Computed values

## hydroxylated m-HfO$_{2}$(-111) slab with 2.3 singly coordinated and 2.3 bridge-bonded OH groups per nm² of surface, Br atom (in Br3Si; bonded to Si) of reacted SiBr4 (split into Br3Si (on Hf and O) and Br (on Hf)), coverage 0.76 per nm²
r2SCAN+rVV10 results
remark: other products may be lower
d_Br-Si: 2.32 angstrom
Δz above the uppermost heavy atom of the adsorbate-free surface: 2.9 angstrom